Calculated properties

r2SCANh predicts that Be4B6O13 [I-43m] has a theoretical VBM–CBM gap of 8.33 eV.

r2SCAN predicts that Ti8N8Te [Cmmm, No. 65] (NM calculation) has a volume per atom of 12.3 Å³ per atom.

HSE06 gives HgBeF4 [Cmcm, No. 63] a theoretical VBM–CBM gap of 4.36 eV.

r2SCAN predicts that Ru2ZrPb [Fm-3m, No. 225] has a volume per atom of 17.3 Å³ per atom.

r2SCAN predicts that a (011)-oriented surface of BiP9 [P21/m, No. 11] has a surface formation energy of 0.06 J/m^2.

r2SCAN gives CsCl-type MnNi an elongation of the equilibrium morphology of 1, a flatness of the minimum-surface-energy crystal shape of 1, an average surface energy γ_avg of the Wulff particle of 2.11 J/m^2, an E_form (5 nm NP) of -0.087 eV per atom and a Wulff shape sphericity Ψ of 0.96.

a learned potential (on structures that it relaxed and DFT didn't) predicts that LiTiSiO4 [Pnma, No. 62] (ion: Cu, by: interstitial, directions: 1) has a ML-potential diffusion barrier for interstitial copper along the most favourable path of 1.91 eV.

r2SCANh predicts that BiRhTi4Sn14O40 [P1, No. 1] has a formation energy of -2.04 eV per atom.

r2SCAN predicts that pyrite-type tin(IV) oxide has a calculated density of 7.54 g/cc, an E_hull (compound itself excluded from the hull) of 99 meV per atom and a cohesive energy of 4.75 eV per atom. In experiments on SnO2 (P42/mnm), the cohesive energy is 4.76 eV per atom (heats of formation). In experiments on SnO2 (tetragonal, P42/mnm), the density is 7 g/cm³.

r2SCAN predicts that HfSn4O6 [P-421c, No. 114] has a bulk modulus B0 of 31 GPa.

HSE06 gives Mg4As2Te [Fd-3m, No. 227] a theoretical VBM–CBM gap of 1.87 eV.

r2SCAN+rVV10 predicts that a (010)-oriented surface of TlSr2Cl5 [P21/c, No. 14] has an ionization energy of 7.15 eV.

r2SCAN predicts that a (131)-oriented surface of Cu2ThTi2O7 [C2/m, No. 12] has a surface formation energy of 0.90 J/m^2.

r2SCAN gives Mg3Ta4O12F2 [P3, No. 143] a shear elastic modulus of 76 GPa and a Young's modulus E of 193 GPa.

r2SCAN+rVV10 predicts that MgSi30As34 [C2/m] has a volume per atom of 22.6 Å³ per atom.

r2SCAN gives HfMo8Al [C2/m, No. 12] a shear elastic modulus of 93 GPa and a Young's modulus E of 245 GPa.

r2SCAN predicts that Th2Tc3CoSi4 [Ccce] has a shear elastic modulus of 61 GPa and a Young's modulus E of 161 GPa.

r2SCAN gives Zr3Ta8C7 [P-3m1] a shear elastic modulus of 159 GPa and a Young's modulus E of 396 GPa.

LDA predicts that ScPt5Ge [P4/mmm, No. 123] has a magnetization M of 0.00 μ_B/atom.

r2SCAN gives a (331)-oriented surface of Ac2Te2O7 [Fd-3m, No. 227] (remark: perhaps lowered by a distortion) a surface formation energy of 0.23 J/m^2.

PBEsol predicts that Cs3Ba7N [P4/mbm, No. 127] has a magnetization M of 0.00 μ_B/atom.

r2SCAN+rVV10 predicts that a (11-1)-oriented surface of Ca3In4O9 [C2/m, No. 12] has a surface formation energy of 1.56 J/m^2.

r2SCAN predicts that Zr2Se [P4/nmm, No. 129] (remark: the magnetic order is undecided) has a magnetization M of 0.00 μ_B/atom.

band alignment in G0W0 (on r2SCAN's bands) predicts that the (100) surface of AlGeAsO6 [P42nm] has an IP (G0W0) of 10.18 eV and an electron affinity χ of the lowest-energy surface from G_0W_0 of 5.33 eV.

HSE06 predicts that CaHfN2 [R-3m, No. 166] has a volume per atom of 13.0 Å³ per atom.

RPBE against the same mixture relaxed again predicts that Mn2InN [P63/mmc, No. 194] (compare: mixture) has a RPBE energy relative to the mixture of competing phases of 58 meV per atom.

HSE06, as a correction to r2SCAN+rVV10 predicts that a (0001)-oriented surface of Cd7PdCl12F6 [P312, No. 149] has a HSE06 ionisation potential (IP) of 8.70 eV and an electron affinity χ of the lowest-energy surface calculated with HSE06 of 5.74 eV.

r2SCAN gives K2BeH4 [Pnma, No. 62] a self-trapping energy EST of a hole of 1.13 eV and a hole polaron level depth (ε_pol − E_VBM) of 3.53 eV.

r2SCAN gives Fe2Ag3B [P21/m, No. 11] a theoretical VBM–CBM gap of 0.00 eV.

r2SCAN gives the (11-20) surface of Rh3Zn4 [R-3] a surface formation energy of 1.91 J/m^2.

r2SCAN predicts that ordered Li3Sb0.5As0.5 [I41/amd, No. 141] has a calculated density of 3.10 g/cc, an E_hull (compound itself excluded from the hull) of 26 meV per atom and a cohesive energy of 2.62 eV per atom.

LDA gives Sc6Nb3C8 [P-31m] a bulk modulus B0 of 193 GPa.